Computed values

Crystal	Symmetry	Case	Theory	Remark	Result
bare Rh(111)	-	Br atom (bonded to 3 Rh of the surface) of reacted HBr (split into Br (on Rh) and H (on Rh)), coverage 1.01 per nm²	RPBE ΔSCF on r²SCAN+rVV10 geometries	not checked against measurements; other products may be lower	Br 3d5/2 XPS chemical shift referenced to Br bonded to H in the free HBr molecule after addition of the adsorbate-free surface's work function -3.19 eV
gas-phase dissociation SnH3(tBu) → SnH2(tBu) + H	-	-	ωB97M-V//ωB97X-D3(BJ)	not checked against measurements	bond strength (BDE, 0 K) 3.20 eV
protonolysis reaction MoF5(g) + HCl(g) → MoClF4(g) + HF(g)	-	-	ωB97X-D3(BJ)	-	Mo–F bond distance (reacting bond, first reactant) 1.81 Å; Mayer bond order (MBO) of the reactive Mo–F bond in the first reactant 0.96; Hirshfeld charge of Mo in the first reactant 1.08 e; second reactant's reacting H–Cl bond length 1.28 Å; BO_Mayer(H–Cl) of the reacting bond in reactant 2 0.99
cyclo[CH2CH2CH2CHCH]* → cyclo[CH2CH2CHCHCH]* + H* on Si-terminated RhSi(011) (MnP type, b < a < c)	-	-	harmonic transition-state theory on RPBE//rev-vdW-DF2	-	log10(k_f/s⁻¹) at 200 °C 6.4; log10(k_f/s⁻¹) at 300 °C 7.7; log10(k_f/s⁻¹) at 400 °C 8.6; common logarithm of the rate constant of the back reaction in s⁻¹ per site, at 300 °C and unit coverages 8.4; log10 of the probability of reaction per surface impingement from the gas at 300 °C -10.0
gaseous Si(CF3)	-	name: (trifluoromethyl)silicon	CCSD(T)//ωB97X-D3(BJ)	-	adiabatic electron affinity E_ea 1.89 eV
freestanding Hf0.5Zr0.5O2 membrane with (110) faces and 8 cation layers, derived from the polar oIII polymorph (Pca2_1)	-	clean 2×1 slab, polar axis along c, alternating Hf/Zr layers	one-shot HSE06 on r²SCAN+rVV10 orbitals and geometries	not checked against measurements; the k-mesh can miss a band edge	IP (average of both sides) 6.59 eV; electron affinity referenced to the mean vacuum level of the two surfaces 1.37 eV; calculated electronic band gap (counting any surface states) 5.22 eV
half-Heusler MgPtSb	F-43m	DFT-r2SCAN optimised crystal structure	PBEsol	-	Sharvin conductance per unit area through the (001) plane 0.653 ×10¹⁵ S/m²; Sharvin conductance per unit area through the (110) plane 0.634 ×10¹⁵ S/m²; Sharvin conductance per unit area through the (111) plane 0.663 ×10¹⁵ S/m²
O2 on Se's site in free-standing monolayer 1T-HfSe2	-	-	r²SCAN+rVV10	depends on the cell's size; the same atoms are lower as another defect; one charge is never the lowest in HSE06 (negative U); such values missed their lab check	acceptor ionization energy (-/0) 0.54 eV; trap depth E_c − E_t (-/0) 0.41 eV; (0/-1) charge transition level relative to the vacuum level -5.36 eV
low-density amorphous InGaZnO4 (mass density 4.75 g/cm³) containing an O_i defect	-	ε_F at the CBM, chemical potential from ½O2, site with a peroxo group for q = 0, binding Zn (1.92 Å) and In (2.20 Å) through one O, and two In (2.14, 2.31 Å) through the other	HSE06	a learned potential made the glass; not checked against measurements, and a related check on crystals missed; one site in one model; includes a lasting rearrangement of the glass	E_f (q = 0) 0.73 eV
subsurface interstitial H under the Pt(111) surface	-	the most weakly bound atom of an adsorbed layer of 14.8 H atoms/nm² (7 per cell), with the others left on the surface, most stable site 2.15 to 4.3 Å deep	BEEF-vdW on rescaled rev-vdW-DF2 geometries	the same calculation in rev-vdW-DF2 missed its lab check on pure metals	energy relative to the adsorbed state H* 0.71 eV
an extra Ru atom in amorphous Zr2Al2O7	-	charge +1, Fermi level at mid-gap, mean over cells' lowest sites	DD-PBE0 on r²SCAN geometries	not checked against measurements; a learned potential made the glass; the glass settled further in some cells	solution energy (atomic Ru reference) -2.90 eV
amorphous phase of In-Ga-Zn-O with 3:1:1 cation stoichiometry	-	22 O atoms (those within 4 Å of the defect) at an O vacancy holding one H (charge -1; as H on metal; the missing O was bonded to 2 In and 1 Zn; nearest metals In at 1.6 Å, In at 2.1 Å, In at 2.2 Å, Zn at 2.6 Å and Zn at 3.1 Å)	r2SCAN	not checked against measurements; a learned potential made the glass; it may ionize in a larger cell; metals trap two of the electrons, and in HSE06 such forms are almost never as stable as charge +1; without the cell's charged background, about 0.2 eV higher per unit of positive charge	initial-state contribution to the mean oxygen 1s binding-energy shift from the same atoms in the absence of the defect 0.07 eV
3C-SiC (F-43m) with N on 1.56% of the Si sites (7.6×10²⁰ cm⁻³)	-	periodic array of neutral dopants, at the undoped r2SCAN lattice, site symmetry 3m, no spin-orbit coupling	r2SCAN	not checked against measurements	energy of the lowest minority-spin VBM-derived level relative to the undoped VBM -0.195 eV; minority-spin spectral weight carried by the lowest level arising from the splitting of the valence band maximum (VBM) 18 %; ΔE on doping, 2nd-lowest split VBM level (minority spin) -0.004 eV; spectral weight of the second-lowest-energy component of the split valence band maximum in the minority-spin channel 65 %; shift on doping of the third-lowest level into which the valence band edge splits (minority spin) 0.535 eV; spectral weight of the third-lowest level into which the valence band edge splits (minority spin) 14 %
amorphous In-Ga-Zn oxide (In:Ga:Zn = 3:1:2)	-	In atom (bonded to 5 O; 2.58 Å from the defect) at interstitial H (charge +1; as a hydroxyl; nearest metals Ga at 2.4 Å, In at 2.6 Å, In at 2.6 Å, Zn at 2.7 Å and In at 2.8 Å)	HSE06 on r²SCAN geometries	such values missed their lab check, which had only other elements; a learned potential made the glass; the sign means little, as η is near 1	nuclear quadrupole interaction constant C_Q(¹¹⁵In) -174 MHz
loss of one H atom from adsorbed CH2CHCCH to the Mo(110) surface, leaving CHCHCCH* and H*	-	-	harmonic transition-state theory on r²SCAN+rVV10//rev-vdW-DF2	the same calculation in rev-vdW-DF2 missed its lab check on barriers	log10(k_f/s⁻¹) at 200 °C 8.8; log10(k_f/s⁻¹) at 300 °C 9.6; log10(k_f/s⁻¹) at 400 °C 10.2; common logarithm of the rate constant of the back reaction in s⁻¹ per site, at 300 °C and unit coverages 5.3; log10 of the probability of reaction per surface impingement from the gas at 300 °C 0.0
BHN(C(CH3)(NCH3))(CH3)/Ru(0001)	-	-	rev-vdW-DF2	-	maximum N–C bond distance in the adsorbate 1.51 Å; C-C bond length of the adsorbed species 1.52 Å
Sn_4 on clean Ta-terminated θ-TaN(0001)	-	no chemical reaction with the support	RPBE	the same calculation in r2SCAN+rVV10 missed its lab check; a larger cell may hold a lower, longer shape	energy of the heaped or upright form less the flat-lying form 1.38 eV
initially bare Si0.5Ge0.5(100), with buckled dimers (p(2×2)), after adsorbing 1.6 F per nm²	-	reaction 1/2 F2(g) → F(surface), A = 1.23 nm² per surface cell	rev-vdW-DF2//r²SCAN+rVV10	r2SCAN+rVV10 missed its lab check on metals; one random arrangement of the alloy	mean ΔE_rxn from zero up to this coverage -4.33 eV
free pair of neutral chlorine and ruthenium atoms	-	lowest electronic state located, positive if the negative end points away from Ru	scalar-relativistic r²SCAN	-	dipole moment at R = 0.25 Å -0.23 D; dipole moment at R = 0.3 Å -0.41 D; dipole moment at R = 0.35 Å -1.30 D; dipole moment at R = 0.4 Å -0.95 D; dipole moment at R = 0.45 Å -0.91 D; dipole moment at R = 0.5 Å 0.64 D
CH3CHCHC adspecies on the Si termination of C54 TiSi2(111)	-	-	rev-vdW-DF2	this method missed its lab check	reaction energy of formation from gaseous CH4 and gaseous H2 3.83 eV
MgO	Fm-3m	lattice Mg atom given an initial recoil energy, E_PKA = 117 eV, single run, coordination 6 O, 184-atom box, 0 K, recoil angle ≈3° to [100] and 3° to a PKA-to-neighbor bond vector, impact parameter b = 0.1 Å for O 2.1 Å ahead	RPBE on r²SCAN geometries	not checked against measurements	stored defect energy after relaxation 10.15 eV
bare RuAl(110)	-	Mg atom (in C5H5Mg; bonded to 5 C, and to 2 Ru and Al of the surface) of reacted MgCp2 (split into C5H5Mg (on Al and Ru) and C5H5 (on Ru)), coverage 1.00 per nm²	r²SCAN+rVV10	other products may be lower	shortest Mg–C bond length 2.33 Å; longest Mg–C bond 2.36 Å; shortest adsorbate–surface Mg–Ru distance 2.64 Å; length of the longest bond from magnesium to surface ruthenium 2.94 Å; length of the Mg-Al bond to the substrate 2.96 Å; height z (z = 0 at the top heavy atom of the adsorbate-free surface) 2.3 Å
gas-phase dissociative ionization e⁻ + Sb(SiMe3)3 → Sb(SiMe3)2 + SiMe3⁺ + 2 e⁻	-	-	B2GP-PLYP-D3(BJ)//ωB97X-D3(BJ)	not checked against measurements	thermochemical threshold E_th(0 K) 8.96 eV
IrSi	Pnma	C bound to the Si vacancy, C coordinated by 4 Ir, vacancy formation energy included, referenced to diamond and elemental Si	r2SCAN	not checked against measurements	dissolution energy neglecting zero-point vibrations 4.18 eV
gaseous Ru(acac)2(CO)2	-	10 Pa in 100 Pa of N2, acac: acetylacetonate	unimolecular rate theory on ωB97M(2)//PBE0-D3(BJ)	the same calculation in ωB97M-V missed its lab check on main-group rates	upper bound on the total one-step unimolecular decomposition rate constant, as log10(k/s⁻¹), at 100 °C -6.2; upper bound on the total one-step unimolecular decomposition rate constant, as log10(k/s⁻¹), at 200 °C -1.1; upper bound on the total one-step unimolecular decomposition rate constant, as log10(k/s⁻¹), at 300 °C 2.2; upper bound on the total one-step unimolecular decomposition rate constant, as log10(k/s⁻¹), at 400 °C 4.6; conservative (lower-bound) decomposition temperature, total one-step unimolecular rate of 0.01 s⁻¹ 180 °C
gas-phase reaction TaO(OiPr)3 → TaO(OH)(OiPr)2 + propene	-	-	PBE0-D3(BJ)	not checked against measurements	reaction enthalpy change, ΔH_rxn (298 K) 80.4 kJ/mol; entropy of reaction at 298 K and 1 bar 193 J/(mol K)
Ru2Al3	I4/mmm	Mg on the Al site (MgAl), 4e sublattice of Al	r2SCAN	-	relaxation volume in a 245-site supercell 3.1 Å3; nearest defect atom–Ru distance 2.59 Å; net atomic charge of the Mg defect atom from Bader analysis 1.59 e
amorphous Na2Si2O5	-	reaction Si-O + H2O → Si-OH + H-O of one molecule with one Si-O bond, at one 1.63 Å bond picked as typical, with the attacked Si bonded to 4 O, and the leaving O to 2 Si and 1 Na at angles of 117° and 122° to the bond	rev-vdW-DF2 on r²SCAN+rVV10 geometries	not checked against measurements; a learned potential made the glass; other bonds change too; the search is unsure in glasses with a metal	energy of the pre-reaction complex relative to the gas-phase molecule and the bare glass -0.83 eV
gaseous HNSi	-	name: iminosilylene	ωB97M-V//ωB97X-D3(BJ)	not checked against measurements; more diffuse functions might bind the anion more; the ion is at best metastable	anion vertical detachment energy 0.14 eV
gaseous Rh(C8H12)(C9H7) (C8H12 has SMILES CC1=C(C)C(C)=C1C, C9H7 has SMILES c1cc[c-]2cccc2c1)	-	from the crystal with space group P21, 2 formula units per primitive cell, hypothetical packing copied from the Co analogue	rev-vdW-DF2	-	net dipole moment 2.30 D; lowest harmonic vibrational wavenumber 15 cm-1; average Rh-C bond distance 2.190 Å
B1 ZrN	-	S on the N site (SN)	RPBE	not checked against measurements	relaxation volume ΔV_rel 11.7 Å3; strain derivative of the formation energy under tensile biaxial strain in the (001) plane -271 meV/%; formation energy change per unit tensile strain under [100] uniaxial stress -111 meV/%
Mo(NH2)Br4* → Mo(HBr)(NH)Br3* on the Mo/N-terminated β-Mo2N(001) surface	-	-	rev-vdW-DF2	this method puts whole depositions too far uphill	reaction energy relative to isolated adsorbed species, without coadsorbate interactions 1.43 eV